First-principles data

* BaPd(SeO<sub>3</sub>)<sub>2</sub> (C2/c, No. 15): r2SCAN barium electric field gradient (V<sub>zz</sub>) 5.04 ×10²¹ V/m², Ba-site field-gradient asymmetry parameter 0.63, absolute value of the nuclear quadrupole coupling constant of barium 28.8 MHz, Ba NQR frequency ν<sub>NQR</sub> (highest line) 15.3 MHz, selenium electric field gradient (V<sub>zz</sub>) -34.1 ×10²¹ V/m², Se-site field-gradient asymmetry parameter 0.12
* Li<sub>4</sub>I<sub>3</sub>Br (Pmn2<sub>1</sub>, No. 31): r2SCAN+rVV10 bromine electric field gradient (V<sub>zz</sub>) -0.47 ×10²¹ V/m², Br-site field-gradient asymmetry parameter 0.93, absolute value of the nuclear quadrupole coupling constant of bromine 3.53 MHz, Br NQR frequency ν<sub>NQR</sub> (highest line) 2.01 MHz
* Cu3CoF8 (P1): r2SCAN+U cobalt electric field gradient (V<sub>zz</sub>) 8.89 ×10²¹ V/m², Co-site field-gradient asymmetry parameter 0.30, absolute value of the nuclear quadrupole coupling constant of cobalt 90.3 MHz, Co NQR frequency ν<sub>NQR</sub> (highest line) 19.2 MHz
* La<sub>2</sub>Pt<sub>3</sub>AgAs<sub>4</sub> (P-4m2, No. 115): r2SCAN lanthanum electric field gradient (V<sub>zz</sub>) 2.40 ×10²¹ V/m², La-site field-gradient asymmetry parameter 0.63, absolute value of the nuclear quadrupole coupling constant of lanthanum 12.0 MHz, La NQR frequency ν<sub>NQR</sub> (highest line) 2.46 MHz, silver electric field gradient (V<sub>zz</sub>) 0.03 ×10²¹ V/m²
* C<sub>7</sub>H<sub>4</sub>BrNO<sub>3</sub> (P2<sub>1</sub>/c, No. 14): r2SCAN+rVV10 nitrogen electric field gradient (V<sub>zz</sub>) -2.18 ×10²¹ V/m², N-site field-gradient asymmetry parameter 0.30, absolute value of the nuclear quadrupole coupling constant of nitrogen 1.08 MHz, N NQR frequency ν<sub>NQR</sub> (highest line) 0.888 MHz, bromine electric field gradient (V<sub>zz</sub>) 81.9 ×10²¹ V/m², Br-site field-gradient asymmetry parameter 0.19
* FeCu<sub>3</sub> (P4/mmm, No. 123): r2SCAN iron electric field gradient (V<sub>zz</sub>) 5.76 ×10²¹ V/m², Fe-site field-gradient asymmetry parameter 0.00
* C<sub>12</sub>H<sub>18</sub>MoN<sub>6</sub>O<sub>3</sub> (R-3, No. 148): r2SCAN+rVV10 molybdenum electric field gradient (V<sub>zz</sub>) 11.3 ×10²¹ V/m², Mo-site field-gradient asymmetry parameter 0.00, absolute value of the nuclear quadrupole coupling constant of molybdenum 5.99 MHz, Mo NQR frequency ν<sub>NQR</sub> (highest line) 1.80 MHz, oxygen electric field gradient (V<sub>zz</sub>) 2.78 ×10²¹ V/m², O-site field-gradient asymmetry parameter 0.24
* Ra3Fe2O6 (I4/mmm): r2SCAN+U iron electric field gradient (V<sub>zz</sub>) 1.31 ×10²¹ V/m², Fe-site field-gradient asymmetry parameter 0.01
* Bi<sub>2</sub>CuO<sub>4</sub> (I4/mmm, No. 139): r2SCAN+U bismuth electric field gradient (V<sub>zz</sub>) -5.68 ×10²¹ V/m², Bi-site field-gradient asymmetry parameter 0.00, absolute value of the nuclear quadrupole coupling constant of bismuth 57.9 MHz, Bi NQR frequency ν<sub>NQR</sub> (highest line) 9.65 MHz, copper electric field gradient (V<sub>zz</sub>) -5.02 ×10²¹ V/m², Cu-site field-gradient asymmetry parameter 0.00
* Tb<sub>5</sub>Si<sub>3</sub>C (P6<sub>3</sub>/mcm, No. 193): r2SCAN silicon electric field gradient (V<sub>zz</sub>) 3.97 ×10²¹ V/m², Si-site field-gradient asymmetry parameter 0.22, carbon electric field gradient (V<sub>zz</sub>) -1.22 ×10²¹ V/m², C-site field-gradient asymmetry parameter 0.00
* AuSb<sub>2</sub>H<sub>4</sub>F<sub>16</sub> (P-1, No. 2): r2SCAN+rVV10 antimony electric field gradient (V<sub>zz</sub>) -7.42 ×10²¹ V/m², Sb-site field-gradient asymmetry parameter 0.72, absolute value of the nuclear quadrupole coupling constant of antimony 97.4 MHz, Sb NQR frequency ν<sub>NQR</sub> (highest line) 27.0 MHz
* MnFeSi<sub>2</sub>O<sub>6</sub> (C2/c, No. 15): r2SCAN+U manganese electric field gradient (V<sub>zz</sub>) -2.92 ×10²¹ V/m², Mn-site field-gradient asymmetry parameter 0.72, absolute value of the nuclear quadrupole coupling constant of manganese 23.3 MHz, Mn NQR frequency ν<sub>NQR</sub> (highest line) 6.45 MHz, iron electric field gradient (V<sub>zz</sub>) 8.92 ×10²¹ V/m², Fe-site field-gradient asymmetry parameter 0.16
* Ti<sub>2</sub>W<sub>2</sub>C<sub>3</sub> (C2/m, No. 12): r2SCAN titanium electric field gradient (V<sub>zz</sub>) 1.70 ×10²¹ V/m², Ti-site field-gradient asymmetry parameter 0.08, absolute value of the nuclear quadrupole coupling constant of titanium 10.1 MHz, Ti NQR frequency ν<sub>NQR</sub> (highest line) 2.17 MHz, tungsten electric field gradient (V<sub>zz</sub>) -18.0 ×10²¹ V/m², W-site field-gradient asymmetry parameter 0.24
* NaFeTiS<sub>3</sub> (P2<sub>1</sub>/m, No. 11): r2SCAN sodium electric field gradient (V<sub>zz</sub>) 0.61 ×10²¹ V/m², Na-site field-gradient asymmetry parameter 0.36, absolute value of the nuclear quadrupole coupling constant of sodium 1.52 MHz, Na NQR frequency ν<sub>NQR</sub> (highest line) 0.779 MHz, iron electric field gradient (V<sub>zz</sub>) -8.37 ×10²¹ V/m², Fe-site field-gradient asymmetry parameter 0.37
* MgIn<sub>2</sub>Po<sub>4</sub> (I-42m, No. 121): r2SCAN+rVV10 magnesium electric field gradient (V<sub>zz</sub>) 0.40 ×10²¹ V/m², Mg-site field-gradient asymmetry parameter 0.00, absolute value of the nuclear quadrupole coupling constant of magnesium 1.94 MHz, Mg NQR frequency ν<sub>NQR</sub> (highest line) 0.582 MHz, indium electric field gradient (V<sub>zz</sub>) -1.38 ×10²¹ V/m², In-site field-gradient asymmetry parameter 0.00
* ScZr6Rh2 (C2/m): r2SCAN scandium electric field gradient (V<sub>zz</sub>) 1.65 ×10²¹ V/m², Sc-site field-gradient asymmetry parameter 0.58, absolute value of the nuclear quadrupole coupling constant of scandium 8.76 MHz, Sc NQR frequency ν<sub>NQR</sub> (highest line) 1.81 MHz, rhodium electric field gradient (V<sub>zz</sub>) -4.85 ×10²¹ V/m², Rh-site field-gradient asymmetry parameter 0.13
* VO(S<sub>2</sub>O<sub>7</sub>)(SO<sub>4</sub>) (P-1, No. 2): r2SCAN+rVV10 vanadium electric field gradient (V<sub>zz</sub>) -3.92 ×10²¹ V/m², V-site field-gradient asymmetry parameter 0.86, absolute value of the nuclear quadrupole coupling constant of vanadium 4.92 MHz, V NQR frequency ν<sub>NQR</sub> (highest line) 0.971 MHz
* Sr<sub>3</sub>Ag<sub>3</sub>Zn<sub>2</sub> (Cmcm, No. 63): r2SCAN zinc electric field gradient (V<sub>zz</sub>) 2.65 ×10²¹ V/m², Zn-site field-gradient asymmetry parameter 0.03, absolute value of the nuclear quadrupole coupling constant of zinc 7.82 MHz, Zn NQR frequency ν<sub>NQR</sub> (highest line) 2.34 MHz
* CdInGaTeSe3 (P1): r2SCAN+rVV10 gallium electric field gradient (V<sub>zz</sub>) 1.84 ×10²¹ V/m², Ga-site field-gradient asymmetry parameter 0.08, absolute value of the nuclear quadrupole coupling constant of gallium 7.61 MHz, Ga NQR frequency ν<sub>NQR</sub> (highest line) 3.81 MHz, tellurium electric field gradient (V<sub>zz</sub>) -25.5 ×10²¹ V/m², Te-site field-gradient asymmetry parameter 0.58
* Fe<sub>10</sub>GaB<sub>3</sub> (Fm-3m, No. 225): r2SCAN gallium electric field gradient (V<sub>zz</sub>) 0.00 ×10²¹ V/m², boron electric field gradient (V<sub>zz</sub>) 0.30 ×10²¹ V/m², B-site field-gradient asymmetry parameter 0.00, absolute value of the nuclear quadrupole coupling constant of boron 0.297 MHz, B NQR frequency ν<sub>NQR</sub> (highest line) 0.149 MHz
* Cs4Ca3InCl12 (Im-3m): r2SCAN+rVV10 cesium electric field gradient (V<sub>zz</sub>) 0.076 ×10²¹ V/m², Cs-site field-gradient asymmetry parameter 0.02, absolute value of the nuclear quadrupole coupling constant of cesium 0.0063 MHz, Cs NQR frequency ν<sub>NQR</sub> (highest line) 0.0014 MHz, calcium electric field gradient (V<sub>zz</sub>) 0.081 ×10²¹ V/m², Ca-site field-gradient asymmetry parameter 0.01
* Mg<sub>30</sub>MnVO<sub>32</sub> (P4/mmm, No. 123): r2SCAN+U manganese electric field gradient (V<sub>zz</sub>) -1.32 ×10²¹ V/m², Mn-site field-gradient asymmetry parameter 0.00, absolute value of the nuclear quadrupole coupling constant of manganese 10.5 MHz, Mn NQR frequency ν<sub>NQR</sub> (highest line) 3.16 MHz, vanadium electric field gradient (V<sub>zz</sub>) -1.53 ×10²¹ V/m², V-site field-gradient asymmetry parameter 0.00
* Ti5RuZn4 (P4/mmm): r2SCAN ruthenium electric field gradient (V<sub>zz</sub>) -1.32 ×10²¹ V/m², Ru-site field-gradient asymmetry parameter 0.00, absolute value of the nuclear quadrupole coupling constant of ruthenium 14.7 MHz, Ru NQR frequency ν<sub>NQR</sub> (highest line) 4.41 MHz
* Sr2ZnWO6 (P21/c): r2SCAN strontium electric field gradient (V<sub>zz</sub>) -3.32 ×10²¹ V/m², Sr-site field-gradient asymmetry parameter 0.57, absolute value of the nuclear quadrupole coupling constant of strontium 24.5 MHz, Sr NQR frequency ν<sub>NQR</sub> (highest line) 3.98 MHz, zinc electric field gradient (V<sub>zz</sub>) 0.34 ×10²¹ V/m², Zn-site field-gradient asymmetry parameter 0.18
* YCrF<sub>6</sub> (C2/m, No. 12): r2SCAN+U+rVV10 yttrium electric field gradient (V<sub>zz</sub>) 13.0 ×10²¹ V/m², Y-site field-gradient asymmetry parameter 0.53, chromium electric field gradient (V<sub>zz</sub>) 1.63 ×10²¹ V/m², Cr-site field-gradient asymmetry parameter 0.60, absolute value of the nuclear quadrupole coupling constant of chromium 5.91 MHz, Cr NQR frequency ν<sub>NQR</sub> (highest line) 3.13 MHz
* Cs<sub>3</sub>NaPt<sub>2</sub>(CN)<sub>8</sub>·3H<sub>2</sub>O (C2/c, No. 15): r2SCAN+rVV10 sodium electric field gradient (V<sub>zz</sub>) -1.11 ×10²¹ V/m², Na-site field-gradient asymmetry parameter 0.53, absolute value of the nuclear quadrupole coupling constant of sodium 2.80 MHz, Na NQR frequency ν<sub>NQR</sub> (highest line) 1.46 MHz
* Y<sub>2</sub>Ir<sub>2</sub>Zn<sub>3</sub> (C2/m, No. 12): r2SCAN yttrium electric field gradient (V<sub>zz</sub>) -6.61 ×10²¹ V/m², Y-site field-gradient asymmetry parameter 0.34
* WPd<sub>6</sub>Pt (Amm2, No. 38): r2SCAN tungsten electric field gradient (V<sub>zz</sub>) -12.5 ×10²¹ V/m², W-site field-gradient asymmetry parameter 0.28
* NaLi<sub>2</sub>PuCl<sub>8</sub> (P-1, No. 2): r2SCAN+U sodium electric field gradient (V<sub>zz</sub>) -1.53 ×10²¹ V/m², Na-site field-gradient asymmetry parameter 0.23, absolute value of the nuclear quadrupole coupling constant of sodium 3.84 MHz, Na NQR frequency ν<sub>NQR</sub> (highest line) 1.93 MHz, lithium electric field gradient (V<sub>zz</sub>) 0.125 ×10²¹ V/m², Li-site field-gradient asymmetry parameter 0.89
* Ca<sub>2</sub>Rh<sub>4</sub>PtSb<sub>3</sub> (P-4m2, No. 115): r2SCAN calcium electric field gradient (V<sub>zz</sub>) -1.01 ×10²¹ V/m², Ca-site field-gradient asymmetry parameter 0.85, absolute value of the nuclear quadrupole coupling constant of calcium 0.999 MHz, Ca NQR frequency ν<sub>NQR</sub> (highest line) 0.197 MHz
* Sr<sub>5</sub>ZnGa<sub>4</sub> (P4/mmm, No. 123): r2SCAN zinc electric field gradient (V<sub>zz</sub>) 1.03 ×10²¹ V/m², Zn-site field-gradient asymmetry parameter 0.00, absolute value of the nuclear quadrupole coupling constant of zinc 3.05 MHz, Zn NQR frequency ν<sub>NQR</sub> (highest line) 0.915 MHz
* LaMoO<sub>4</sub>F (P2<sub>1</sub>/c, No. 14): r2SCAN lanthanum electric field gradient (V<sub>zz</sub>) 9.15 ×10²¹ V/m², La-site field-gradient asymmetry parameter 0.96, absolute value of the nuclear quadrupole coupling constant of lanthanum 45.6 MHz, La NQR frequency ν<sub>NQR</sub> (highest line) 8.79 MHz, molybdenum electric field gradient (V<sub>zz</sub>) 4.30 ×10²¹ V/m², Mo-site field-gradient asymmetry parameter 0.96